DFT results

the titanium germanide TiGe2 in No. 62 (on the lattice of WGe2) was studied in PBEsol (remark: doubtful: a control may not isolate what it is meant to, or may not be quite as described), where its reflectance at 589 nm equals 53.23 %, its refractive index at 589 nm equals 3.729, its extinction coefficient at 589 nm equals 3.087, its refractive index at 193 nm equals 1.283 and its extinction coefficient at 193 nm equals 3.053.
Within r2SCAN, Nb2Mn3Co intermetallic in No. 166 is found to have a reflectance at 589 nm of 61.96 %, a refractive index at 589 nm of 3.595, an extinction coefficient at 589 nm of 4.085, a refractive index at 193 nm of 1.132 and an extinction coefficient at 193 nm of 2.749.
Within r2SCAN, CrRh2Pb intermetallic in No. 139 (+2% biaxial strain in the (001) plane, other dimensions held) is found to have a reflectance at 589 nm of 62.13 %, a refractive index at 589 nm of 3.654, an extinction coefficient at 589 nm of 4.115, a refractive index at 193 nm of 1.546 and an extinction coefficient at 193 nm of 1.941.
Within r2SCAN, the palladium germanide Pd3Ge in No. 59 is found to have a reflectance at 589 nm of 57.73 %, a refractive index at 589 nm of 2.436, an extinction coefficient at 589 nm of 3.353, a refractive index at 193 nm of 1.652 and an extinction coefficient at 193 nm of 1.735.
Within r2SCAN, MgTaIr2 intermetallic in No. 225 is found to have a reflectance at 589 nm of 45.32 %, a refractive index at 589 nm of 3.605, an extinction coefficient at 589 nm of 2.273, a refractive index at 193 nm of 1.419 and an extinction coefficient at 193 nm of 2.483.
Within LAK, the tantalum palladium nickel silicide Ta2PdNiSi4 in No. 6 is found to have a reflectance at 589 nm of 50.12 %, a refractive index at 589 nm of 3.582, an extinction coefficient at 589 nm of 2.781, a refractive index at 193 nm of 2.180 and an extinction coefficient at 193 nm of 2.586.
Cr2B in I4/mcm (+2% uniaxial strain along [001], other dimensions held) was studied in PBEsol, where its reflectance at 589 nm equals 59.30 %, its refractive index at 589 nm equals 3.707, its extinction coefficient at 589 nm equals 3.779, its refractive index at 193 nm equals 1.328 and its extinction coefficient at 193 nm equals 2.350.
Cu2CoSe3 in Pmmn was studied in r2SCAN, where its reflectance at 589 nm equals 49.51 %, its refractive index at 589 nm equals 1.865, its extinction coefficient at 589 nm equals 2.563, its refractive index at 193 nm equals 1.623 and its extinction coefficient at 193 nm equals 1.547.
Within r2SCAN, HfTiRhAg3 intermetallic in No. 99 is found to have a reflectance at 589 nm of 51.37 %, an extinction coefficient at 589 nm of 2.938 and an extinction coefficient at 193 nm of 2.238.
Within optPBE-vdW, Ti4S2Se5Te in P3m1 is found to have a reflectance at 589 nm of 31.64 %, a refractive index at 589 nm of 2.508, an extinction coefficient at 589 nm of 1.539, a refractive index at 193 nm of 1.039 and an extinction coefficient at 193 nm of 1.131.
Ti4RuAu intermetallic in No. 123 (+3.6% uniaxial strain along [001]) was studied in SCAN, where its reflectance at 589 nm equals 58.85 %, its refractive index at 589 nm equals 3.849, its extinction coefficient at 589 nm equals 3.728, its refractive index at 193 nm equals 1.218 and its extinction coefficient at 193 nm equals 2.468.
MgHg3Se2Te2 in No. 65 was studied in r2SCAN, where its reflectance at 589 nm equals 46.32 %, its refractive index at 589 nm equals 4.198, its extinction coefficient at 589 nm equals 2.065, its refractive index at 193 nm equals 1.213 and its extinction coefficient at 193 nm equals 1.662.
Within WC, Hf2Ni4ZnGa in P-3m1 (+1.6% uniaxial strain along [1-100]) is found to have a reflectance at 589 nm of 47.20 %, a refractive index at 589 nm of 2.745, an extinction coefficient at 589 nm of 2.602, a refractive index at 193 nm of 1.292 and an extinction coefficient at 193 nm of 2.254.
Within HSE06+BSE, Ruddlesden-Popper Ba2SnO4 is found to have a reflectance at 589 nm of 13.08 % and a refractive index at 589 nm of 2.133.
Within r2SCAN, Ti3Pd2PtGe2Si in No. 38 is found to have a reflectance at 589 nm of 44.43 %, a refractive index at 589 nm of 3.479, an extinction coefficient at 589 nm of 2.231, a refractive index at 193 nm of 1.693 and an extinction coefficient at 193 nm of 2.055.
Within r2SCAN, PdPt3Al8 in Pm-3m is found to have a reflectance at 589 nm of 87.32 %, an extinction coefficient at 589 nm of 3.518 and an extinction coefficient at 193 nm of 1.639.
Within r2SCAN, the cadmium tungsten niobium nitride Cd2WNbN4 in No. 187 (at 10 GPa) is found to have a reflectance at 589 nm of 32.53 %, a refractive index at 589 nm of 3.457, a refractive index at 193 nm of 2.949 and an extinction coefficient at 193 nm of 2.255.
Al5N3As2 in No. 139 was studied in MS-B86bl, where its reflectance at 589 nm equals 29.31 %, its extinction coefficient at 589 nm equals 0.944 and its refractive index at 193 nm equals 1.717.
Within r2SCAN, NbW2Al5 intermetallic in No. 123 is found to have a reflectance at 589 nm of 54.68 %, a refractive index at 589 nm of 4.321, an extinction coefficient at 589 nm of 3.135, a refractive index at 193 nm of 2.185 and an extinction coefficient at 193 nm of 2.422.
Zn2In3MnS8 in R-3m was studied in PBEsol, where its reflectance at 589 nm equals 27.86 %, its refractive index at 589 nm equals 3.065, its extinction coefficient at 589 nm equals 0.686, its refractive index at 193 nm equals 2.074 and its extinction coefficient at 193 nm equals 2.034.
C49 ZrSi2 (+0.75% uniaxial strain along [100]) was studied in MVS, where its reflectance at 589 nm equals 51.95 %, its refractive index at 589 nm equals 4.074, its extinction coefficient at 589 nm equals 2.859, its refractive index at 193 nm equals 1.914 and its extinction coefficient at 193 nm equals 2.790. When unstrained ZrSi2 (Cmcm) is measured, the refractive index is 3.544.
Within r2SCAN, the zirconium nickel germanide ZrNiGe in No. 129 is found to have a reflectance at 589 nm of 51.86 %, a refractive index at 589 nm of 2.906, an extinction coefficient at 589 nm of 2.981, a refractive index at 193 nm of 1.963 and an extinction coefficient at 193 nm of 2.377.
Within PBEsol, Cu3AsS4 in Pc (remark: doubtful: it relaxed to a cell whose proportions differ from the given one's by over 8%) is found to have a reflectance at 589 nm of 28.57 %, a refractive index at 589 nm of 2.954, an extinction coefficient at 589 nm of 0.954, a refractive index at 193 nm of 2.009 and an extinction coefficient at 193 nm of 1.935. Experiment gives Cu3AsS4 (enargite, Pmn21) a refractive index of 2.82 (least principal value).
CsCd4Bi3 in P4/mmm (on the lattice of RbCd4Bi3) was studied in r2SCAN, where its reflectance at 589 nm equals 50.06 %, its refractive index at 589 nm equals 4.211, its extinction coefficient at 589 nm equals 2.564, its refractive index at 193 nm equals 0.596 and its extinction coefficient at 193 nm equals 1.786.
the tantalum tungsten oxide Ta2WO8 in No. 8 was studied in rMGGAC, where its reflectance at 589 nm equals 14.43 %, its refractive index at 589 nm equals 2.224, its extinction coefficient at 589 nm equals 0.021, its refractive index at 193 nm equals 1.972 and its extinction coefficient at 193 nm equals 1.282.
Within TASK, the hafnium titanium carbide HfTi2C in No. 65 is found to have a reflectance at 589 nm of 53.57 %, a refractive index at 589 nm of 2.728, an extinction coefficient at 589 nm of 3.099, a refractive index at 193 nm of 1.722 and an extinction coefficient at 193 nm of 2.081.
the magnesium iridium oxide Mg3IrO6 in No. 148 (-2% biaxial strain in the (0001) plane) was studied in OFR2, where its reflectance at 589 nm equals 30.94 %, its refractive index at 589 nm equals 1.527, its extinction coefficient at 589 nm equals 1.568, its refractive index at 193 nm equals 1.995 and its extinction coefficient at 193 nm equals 1.353.
RhPtAl2 in P4/mmm was studied in LAK, where its reflectance at 589 nm equals 40.96 %, its refractive index at 589 nm equals 2.132, its extinction coefficient at 589 nm equals 2.153, its refractive index at 193 nm equals 2.207 and its extinction coefficient at 193 nm equals 1.512.
Within PBEsol, the potassium barium platinum oxide K2BaPtO4 in No. 119 (remark: doubtful: two programs disagree under PBEsol) is found to have a reflectance at 589 nm of 15.35 %, a refractive index at 589 nm of 1.382 and an extinction coefficient at 589 nm of 0.926.
Within MGGAC, TiW2Mn in P4/nmm (-1.2% biaxial strain in the (001) plane) is found to have a reflectance at 589 nm of 54.34 %, a refractive index at 589 nm of 4.047, an extinction coefficient at 589 nm of 3.159, a refractive index at 193 nm of 1.370 and an extinction coefficient at 193 nm of 3.100.
Within r2SCAN, CuAl2-type FeGe2 is found to have a reflectance at 589 nm of 54.26 %, a refractive index at 589 nm of 3.897, an extinction coefficient at 589 nm of 3.178, a refractive index at 193 nm of 1.281 and an extinction coefficient at 193 nm of 3.020.
Within PBEsol, the calcium hafnium platinum oxide Ca4HfPtO8 in No. 10 (-4.5% biaxial strain in the (010) plane) is found to have a reflectance at 589 nm of 17.76 %, a refractive index at 589 nm of 2.456, an extinction coefficient at 589 nm of 0.014, a refractive index at 193 nm of 2.399 and an extinction coefficient at 193 nm of 1.113.